Zr$_6$Co$_4$GeSi$_5$ (space group Cm, monoclinic), vanadium-for-Zr substitution (site 5 of 6), x_V = 8.33% by GGA-PBE -> mean density of states in a window of roughly ±0.4 eV centred on E$_F$ 0.742 states/eV per atom
Be$_3$Ti intermetallic (space group C2/m, monoclinic), neutral Ti vacancy (16-fold site), supercell of 36 atoms by GGA-PBEsol -> mean density of states in a window of roughly ±0.4 eV centred on E$_F$ 0.541 states/eV per atom, spin polarization near the Fermi level -4.87 %, total magnetization of the cell 3.413 μB, largest local spin magnetic moment μ$_{spin}$ 0.425 μB
MoRu$_2$Co intermetallic (space group P4/mmm, tetragonal) by GGA-PBE -> mean density of states in a window of roughly ±0.4 eV centred on E$_F$ 0.906 states/eV per atom
strontium titanium niobium oxide (Sr$_2$TiNbO$_6$) (space group P4/mmm, tetragonal), Sn-for-Ti substitution, 1/4 substitution by r²SCAN -> mean density of states in a window of roughly ±0.4 eV centred on E$_F$ 0.230 states/eV per atom
silver indium telluride (space group R3m, rhombohedral), neutral Ag-on-In antisite defect, supercell of 28 atoms by GGA-PBEsol (remark: doubtful) -> mean density of states in a window of roughly ±0.4 eV centred on E$_F$ 0.263 states/eV per atom
maslovite (PtBiTe), neutral Bi-on-Pt antisite defect, supercell of 24 atoms by r²SCAN -> mean density of states in a window of roughly ±0.4 eV centred on E$_F$ 0.377 states/eV per atom
C15 CaAl2 (space group Fd-3m), neutral Ca-on-Al antisite, 24-atom cell by r²SCAN -> mean density of states in a window of roughly ±0.4 eV centred on E$_F$ 0.450 states/eV per atom
hexagonal WC (space group P-6m2) by SCAN -> mean density of states in a window of roughly ±0.4 eV centred on E$_F$ 0.144 states/eV per atom
LaHg intermetallic (space group P4/mmm, tetragonal), (001) biaxial strain, ε$_∥$ = +3% by AM05 -> mean density of states in a window of roughly ±0.4 eV centred on E$_F$ 1.107 states/eV per atom
TiW$_2$CN$_2$ (space group P$\bar{6}$m2, hexagonal), neutral N-on-C antisite defect, supercell of 24 atoms by GGA-PBEsol -> mean density of states in a window of roughly ±0.4 eV centred on E$_F$ 0.204 states/eV per atom
Si$_2$CGe (space group Pmc2$_1$, orthorhombic), neutral Ge-on-Si antisite defect (site 1 of 2), supercell of 32 atoms by GFN1-xTB (tight binding) -> mean density of states in a window of roughly ±0.4 eV centred on E$_F$ 0.034 states/eV per atom
In$_5$GaN$_3$As$_3$ (space group P31m, trigonal) by LDA -> mean density of states in a window of roughly ±0.4 eV centred on E$_F$ 0.224 states/eV per atom
Zr2CS MAX phase (space group P63/mmc), neutral H interstitial, 32-atom cell by r2SCAN+rVV10 -> mean density of states in a window of roughly ±0.4 eV centred on E$_F$ 0.232 states/eV per atom
RuNiAl$_6$ intermetallic (space group P$\bar{6}$m2, hexagonal) by LAK -> mean density of states in a window of roughly ±0.4 eV centred on E$_F$ 0.276 states/eV per atom
yttrium bismuth oxide (Y$_2$BiO$_2$) (space group I4/mmm, tetragonal), S-for-O substitution, x_S = 25% by RPBE -> mean density of states in a window of roughly ±0.4 eV centred on E$_F$ 0.171 states/eV per atom
C14 Mg$_2$Y by GGA-PBEsol -> mean density of states in a window of roughly ±0.4 eV centred on E$_F$ 1.114 states/eV per atom
WHfS$_2$Te$_2$ (space group P$\bar{6}$m2, hexagonal), P-for-Te substitution, 1/8 substitution by PBE+D3(BJ) -> mean density of states in a window of roughly ±0.4 eV centred on E$_F$ 0.404 states/eV per atom
C15 HfFe$_2$ by GGA-PBE -> mean density of states in a window of roughly ±0.4 eV centred on E$_F$ 0.791 states/eV per atom, spin polarization near the Fermi level -7.56 %, largest local spin magnetic moment μ$_{spin}$ 1.915 μB
ScCuSi (space group P-62m) by GGA-PBEsol -> mean density of states in a window of roughly ±0.4 eV centred on E$_F$ 0.248 states/eV per atom
tantalum tungsten nitride (TaWN$_2$) (space group Pmm2, orthorhombic), Sb-for-Ta substitution, 1/8 substitution by GGA-PBEsol -> mean density of states in a window of roughly ±0.4 eV centred on E$_F$ 0.331 states/eV per atom
tin germanide (SnGe$_2$) (space group P$\bar{3}$m1, trigonal), B-for-Ge substitution (next to 4 Ge), 1/16 substitution by GGA-PBE -> mean density of states in a window of roughly ±0.4 eV centred on E$_F$ 0.141 states/eV per atom
ZrSnTe4 (space group P2/m), neutral Te-on-Sn antisite, 24-atom cell by r²SCAN -> mean density of states in a window of roughly ±0.4 eV centred on E$_F$ 0.411 states/eV per atom
strontium hafnium ruthenium silicide (SrHfRu$_2$Si$_2$) (space group P4mm, tetragonal), neutral Hf vacancy, supercell of 24 atoms by GGA-PBEsol -> mean density of states in a window of roughly ±0.4 eV centred on E$_F$ 0.605 states/eV per atom
tantalum disulfide, sheet by rev-vdW-DF2 -> mean density of states in a window of roughly ±0.4 eV centred on E$_F$ 0.459 states/eV per atom
cadmium tin arsenide (space group R$\bar{3}$m, rhombohedral), Al-for-Cd substitution, 1/7 substitution by GGA-PBEsol -> mean density of states in a window of roughly ±0.4 eV centred on E$_F$ 0.487 states/eV per atom
AgSn$_2$ intermetallic (space group Fm$\bar{3}$m, cubic), Al-for-Sn substitution, 1/16 substitution by r2SCAN+D3(BJ)+SOC (remark: doubtful) -> mean density of states in a window of roughly ±0.4 eV centred on E$_F$ 0.458 states/eV per atom
WMoC (space group P21/c) by GGA-PBEsol -> mean density of states in a window of roughly ±0.4 eV centred on E$_F$ 0.516 states/eV per atom
AuGaAl intermetallic (space group I$\bar{4}$m2, tetragonal), neutral Ga-on-Au antisite defect, 24-atom supercell at +4.5% (001) epitaxial strain by rev-vdW-DF2 -> mean density of states in a window of roughly ±0.4 eV centred on E$_F$ 0.295 states/eV per atom
yttrium zirconium chloride (YZrCl$_2$), neutral Cl vacancy (next to 3 Y) in a sheet, supercell of 36 atoms by r²SCAN (remark: doubtful) -> mean density of states in a window of roughly ±0.4 eV centred on E$_F$ 0.552 states/eV per atom
lithium titanium oxide (LiTi$_2$O$_4$) (space group Imm2, orthorhombic), Mo-for-Ti substitution (site 2 of 2), 1/10 substitution by r²SCAN -> mean density of states in a window of roughly ±0.4 eV centred on E$_F$ 0.158 states/eV per atom, spin polarization near the Fermi level -20.81 %, total magnetization of the cell 1.109 μB, largest local spin magnetic moment μ$_{spin}$ 0.911 μB
titanium niobium carbide (TiNbC$_2$) (space group P4/mmm, tetragonal), neutral Ti vacancy, supercell of 32 atoms by rev-vdW-DF2 -> mean density of states in a window of roughly ±0.4 eV centred on E$_F$ 0.284 states/eV per atom
Sn$_6$C$_5$Ge (space group P3m1, trigonal), Ga-for-Sn substitution (site 3 of 6), x_Ga = 16.7% by optB88-vdW -> mean density of states in a window of roughly ±0.4 eV centred on E$_F$ 0.105 states/eV per atom